Computed values

rev-vdW-DF2 predicts that Mo(CH2CHCH2)Cp(CO)2 adsorbed on Mo(111) (remark: some starts fell apart, so it may be short-lived) has a ΔZPVE on adsorption of -0.2 eV, a Bader charge on the adsorbate (net) of -2.74 e, an adsorption-induced work function shift Δφ for a surface area of 1.55 nm² per adsorbate of -0.50 eV and a highest adsorbate normal-mode frequency (harmonic approximation) of 3161 cm^-1. rev-vdW-DF2 gives adsorbed NHNH on Ru(0001) a ΔZPVE on adsorption of 0.07 eV, a Bader charge on the adsorbate (net) of -0.51 e, an adsorption-induced work function shift Δφ for a surface area of 1.02 nm² per adsorbate of -0.80 eV and a highest adsorbate normal-mode frequency (harmonic approximation) of 3334 cm^-1. rev-vdW-DF2 gives the Si-terminated MoSi2(10-11) slab (hexagonal bulk structure) with HCl adsorbed (remark: some starts fell apart, so it may be short-lived) a ΔZPVE on adsorption of 0.02 eV, a Bader charge on the adsorbate (net) of -0.07 e, an adsorption-induced work function shift Δφ for a surface area of 1.07 nm² per adsorbate of 0.28 eV and a highest adsorbate normal-mode frequency (harmonic approximation) of 2561 cm^-1.